Computed values

At the DFT (PBEsol) level, AuAg₉In₂ (P4/mmm, #123) ((100) plane strained biaxially by +1.2%) shows a mean in-plane normal stress in the tension-positive convention of 1.412 GPa. According to DFT (PBE), cubic ZrO₂ has a ΔE relative to P21/c of 70.67 meV atom⁻¹.